formula	symmetry	system	method	remark	result
InKBr3	#147	-	r2SCAN+rVV10	-	rms vibrational amplitude of potassium along a single axis at T = 0 K 0.074 angstrom; rms vibrational amplitude of indium along a single axis at T = 0 K 0.047 angstrom; rms vibrational amplitude of bromine along a single axis at T = 0 K 0.057 angstrom
Al2Ti5C3	#166	-	r²SCAN	-	λ 0.18; partial λ of the lowest three phonon branches relative to λ_tot 13 %; superconducting T_c 0.00 K; T_c^aniso 0.00 K; electronic heat capacity coefficient renormalised by electron-phonon coupling 8.4 mJ/(K² mol of formula units); spin-summed density of states at the Fermi energy 0.30 per eV per atom
4H-zinc monosulfide	-	p-type conduction	r2SCAN+SOC	-	Seebeck coefficient S at T = 300 K and doping concentration 1e+18 cm⁻³ 564 μV K⁻¹; Seebeck coefficient S at T = 300 K and doping concentration 1e+19 cm⁻³ 369 μV K⁻¹; Seebeck coefficient S at T = 300 K and doping concentration 1e+20 cm⁻³ 190 μV K⁻¹; Seebeck coefficient S at T = 300 K and doping concentration 1e+21 cm⁻³ 59 μV K⁻¹
CaZr2IrO8	Cmmm	-	r2SCAN and HSE06	-	electronic dielectric constant 6.14; ionic permittivity 22.1; refr. index 2.48; Δn 0.295; normal-incidence reflectivity from ε_∞ 0.181; optical polarizability 23.1 Å³ per formula unit
PbSe2 (lead diselenide)	#205	-	r2SCAN+rVV10	without LO-TO splitting	top zone-centre optical mode 271 1/cm
LaInAs2O8	#82	-	r²SCAN	-	average on-site IFC (La) 237 N/m; average on-site IFC (In) 131 N/m; average on-site IFC (As) 719 N/m; average on-site IFC (O) 247 N/m
PtZnSr2O6	#148	-	r²SCAN	-	rms vibrational amplitude of strontium along a single axis at T = 0 K 0.043 angstrom; rms vibrational amplitude of zinc along a single axis at T = 0 K 0.041 angstrom; rms vibrational amplitude of platinum along a single axis at T = 0 K 0.027 angstrom; rms vibrational amplitude of oxygen along a single axis at T = 0 K 0.064 angstrom
Sr3TeSe2	#164	p-type conduction	r2SCAN+SOC	-	peak relaxation-time-normalized power factor at 300 K 3.2 ×10¹⁰ W/(m K² s); peak relaxation-time-normalized power factor at 600 K 7.8 ×10¹⁰ W/(m K² s); peak relaxation-time-normalized power factor at 900 K 14 ×10¹⁰ W/(m K² s)